Calculated properties

Within r2SCAN, AlSc8 (I4/mmm, #139) is found to have a minimum Sc–Sc interatomic distance of 3.08 angstrom and a minimum Sc–Al interatomic distance of 3.13 angstrom.

Within r²SCAN+rVV10, Zr4BaSe8 (R-3m, #166) is found to have a minimum Zr–Se interatomic distance of 2.68 angstrom and a minimum Ba–Se interatomic distance of 3.19 angstrom.

PuKRbF6 (P-31c, #163) was studied in r2SCAN, where its minimum Pu–F interatomic distance equals 2.16 angstrom, its minimum K–F interatomic distance equals 2.66 angstrom and its minimum Rb–F interatomic distance equals 2.83 angstrom.

Within r2SCAN, In5ZnHf6 (Cmmm, #65) is found to have a minimum Hf–In interatomic distance of 3.00 angstrom, a minimum Hf–Zn interatomic distance of 3.04 angstrom, a minimum Zn–In interatomic distance of 3.04 angstrom and a minimum In–In interatomic distance of 3.08 angstrom.

double perovskite TaAlCa2O6 was studied in r2SCAN, where its minimum Al–O interatomic distance equals 1.91 angstrom, its minimum Ta–O interatomic distance equals 1.98 angstrom and its minimum Ca–O interatomic distance equals 2.35 angstrom.

Within r2SCAN, Al4Mo3Si2 (C2, #5) is found to have a minimum Mo–Si interatomic distance of 2.55 angstrom, a minimum Al–Si interatomic distance of 2.56 angstrom, a minimum Mo–Al interatomic distance of 2.58 angstrom and a minimum Al–Al interatomic distance of 2.59 angstrom.

Mg2Ru5B4 (Pbam) was studied in r2SCAN, where its minimum B–B interatomic distance equals 1.90 angstrom, its minimum Ru–B interatomic distance equals 2.16 angstrom and its minimum Mg–Ru interatomic distance equals 2.59 angstrom.

Within r2SCAN, La2PdGa3Al4 (P-4m2) is found to have a minimum Ga–Al interatomic distance of 2.53 angstrom, a minimum Pd–Al interatomic distance of 2.53 angstrom and a minimum La–Ga interatomic distance of 3.29 angstrom.

Within r2SCAN, In3ScLa2 (P4/mmm, #123) is found to have a minimum Sc–In interatomic distance of 3.10 angstrom and a minimum La–In interatomic distance of 3.41 angstrom.

Within r²SCAN+U+rVV10, MnCuI4 (I-4, #82) is found to have a minimum Cu–I interatomic distance of 2.57 angstrom and a minimum Mn–I interatomic distance of 2.70 angstrom.

Within r²SCAN+U, PuNa2KO5 (Immm, #71) is found to have a minimum Pu–O interatomic distance of 1.92 angstrom, a minimum Na–O interatomic distance of 2.29 angstrom and a minimum K–O interatomic distance of 2.96 angstrom.

Within r²SCAN+rVV10, FrHgI3 (C2/m) is found to have a minimum Hg–I interatomic distance of 2.75 angstrom and a minimum Fr–I interatomic distance of 3.94 angstrom.

Pd9NiMg2 (P4/mmm, #123) was studied in r2SCAN, where its minimum Ni–Pd interatomic distance equals 2.69 angstrom, its minimum Pd–Pd interatomic distance equals 2.69 angstrom and its minimum Mg–Pd interatomic distance equals 2.75 angstrom.

Fe4Sr4O11 (Pnnm, #58) was studied in r²SCAN+U, where its minimum Fe–O interatomic distance equals 1.86 angstrom and its minimum Sr–O interatomic distance equals 2.64 angstrom.

Within r2SCAN, NbCo3Ga2 (P4/mmm) is found to have a minimum Co–Ga interatomic distance of 2.49 angstrom and a minimum Nb–Co interatomic distance of 2.67 angstrom.

Within r2SCAN, Cu2Pt3Ti (Cmmm, #65) is found to have a minimum Pt–Cu interatomic distance of 2.66 angstrom and a minimum Ti–Pt interatomic distance of 2.67 angstrom.